DFT results

RuAl in Pm-3m, I migration by the interstitial mechanism, at rest I takes a site of Al and pushes that atom out, at the highest saddle for diffusion in three dimensions, I next to 4 Ru and 4 Al, host Ru displaced off the lattice sites
functional: r²SCAN
shortest I-Ru distance: 2.36 Å
shortest I-Al distance: 2.40 Å
distance of I from the nearest ideal Ru site (a vacated one): 1.41 Å